[GGA-PBEsol] Sc2Si (P-62m), on the lattice of Ti2Si: density of states within about 0.2 eV of the Fermi energy = 1.109 states/eV per atom
[LAK] BaCuGaSi2 (I-4m2): density of states within about 0.2 eV of the Fermi energy = 0.187 states/eV per atom
[optB88-vdW] CoCu₅ (P4/mmm, no. 123), ε_[001] = +2.25%, uniaxial: density of states within about 0.2 eV of the Fermi energy = 0.569 states/eV per atom, DOS spin polarization near EF = -47.07 %, largest atomic spin magnetic moment = 1.596 μB
[GGA-PBEsol] Ga₂MgNb (P4/mmm, no. 123): density of states within about 0.2 eV of the Fermi energy = 0.535 states/eV per atom, avg. Fermi velocity vF = 5.361 10⁵ m/s, G_Hill = 57.39 GPa, Young's modulus (Voigt–Reuss–Hill average) = 146.8 GPa, C11 = 156.2 GPa, C12 = 77.60 GPa
[DFT-LDA] CrB-type CaSi (Cmcm): density of states within about 0.2 eV of the Fermi energy = 0.480 states/eV per atom, avg. Fermi velocity vF = 3.663 10⁵ m/s
[HSE12s] AlMgY₂ (P4/mmm, no. 123): density of states within about 0.2 eV of the Fermi energy = 0.505 states/eV per atom, avg. Fermi velocity vF = 4.099 10⁵ m/s, G_Hill = 36.86 GPa, Young's modulus (Voigt–Reuss–Hill average) = 90.06 GPa, C11 = 79.72 GPa, C12 = 39.55 GPa
[SG4] NSc₂Zr (Immm, no. 71): density of states within about 0.2 eV of the Fermi energy = 0.881 states/eV per atom, avg. Fermi velocity vF = 2.770 10⁵ m/s
[r²SCAN] MgScSe₂ (P4/mmm, no. 123): density of states within about 0.2 eV of the Fermi energy = 0.406 states/eV per atom, avg. Fermi velocity vF = 5.777 10⁵ m/s, direction-averaged ωp = 4.383 eV, ωp (basal plane) = 4.569 eV, c-axis Drude plasma frequency = 3.986 eV, (ρλ)_avg over directions = 15.78 10⁻¹⁶ Ω m²
[r²SCAN] CGe₈Pb (R3m, no. 160) (remark: doubtful): density of states within about 0.2 eV of the Fermi energy = 0.078 states/eV per atom
[r²SCAN] Al₂IrPt (I4̄m2, no. 119): density of states within about 0.2 eV of the Fermi energy = 0.416 states/eV per atom, avg. Fermi velocity vF = 5.507 10⁵ m/s, direction-averaged ωp = 5.413 eV, ωp (basal plane) = 5.659 eV, c-axis Drude plasma frequency = 4.887 eV, (ρλ)_avg over directions = 11.24 10⁻¹⁶ Ω m²
[r²SCAN] ErRh2PtB (P4/mmm): density of states within about 0.2 eV of the Fermi energy = 1.179 states/eV per atom, DOS spin polarization near EF = -95.14 %, largest atomic spin magnetic moment = 2.900 μB
[SCAN] NiScZn₄ (P6̄m2, no. 187), with the lattice vectors of YNiZn₄: density of states within about 0.2 eV of the Fermi energy = 0.536 states/eV per atom
[SCAN] ScCuZnAl (F-43m): density of states within about 0.2 eV of the Fermi energy = 0.264 states/eV per atom, avg. Fermi velocity vF = 8.817 10⁵ m/s
[GGA-PBEsol] Al₄AsS₃ (I4/mmm, no. 139): density of states within about 0.2 eV of the Fermi energy = 0.329 states/eV per atom
[vdW-DF2] AlIr₂Mn (Fm3̄m, no. 225), with the lattice vectors of MnCo₂Al: density of states within about 0.2 eV of the Fermi energy = 0.561 states/eV per atom, avg. Fermi velocity vF = 2.428 10⁵ m/s, DOS spin polarization near EF = 93.27 %, largest atomic spin magnetic moment = 3.127 μB
[GAM] CHfOZr (R3m, no. 160): density of states within about 0.2 eV of the Fermi energy = 0.091 states/eV per atom
[N12] V4GeSiN2 (P-6m2): density of states within about 0.2 eV of the Fermi energy = 0.859 states/eV per atom
[r²SCAN] Ca4AuCu (I422): density of states within about 0.2 eV of the Fermi energy = 0.672 states/eV per atom
[r²SCAN] Ca₂Rh (I4/mmm, no. 139): density of states within about 0.2 eV of the Fermi energy = 0.502 states/eV per atom, avg. Fermi velocity vF = 6.274 10⁵ m/s, direction-averaged ωp = 4.868 eV, ωp (basal plane) = 4.918 eV, c-axis Drude plasma frequency = 4.766 eV, (ρλ)_avg over directions = 15.19 10⁻¹⁶ Ω m²
[BEEF-vdW] CCr₂N₂Ti (P3m1, no. 156) (remark: doubtful: the cells may be in different spin or electronic states, so their differences needn't come from the stated change): density of states within about 0.2 eV of the Fermi energy = 0.489 states/eV per atom
[r²SCAN-L] HgPd₃ (I4/mmm, no. 139), with the lattice vectors of Pd₃In: density of states within about 0.2 eV of the Fermi energy = 0.970 states/eV per atom, avg. Fermi velocity vF = 2.010 10⁵ m/s
[DFT-LDA] Cu₂Ga₂MgZn (P3̄m1, no. 164): density of states within about 0.2 eV of the Fermi energy = 0.257 states/eV per atom
[SCAN] Al₃As₅BSb (R3m, no. 160): density of states within about 0.2 eV of the Fermi energy = 0.319 states/eV per atom
[GGA-PBEsol] AgAu₆Li (Cmmm, no. 65), ε_[010] = +0.75%, uniaxial: density of states within about 0.2 eV of the Fermi energy = 0.263 states/eV per atom, strain-induced change in total energy = 0.149 meV/atom, stress along the uniaxial loading direction (positive for tension) = 0.480 GPa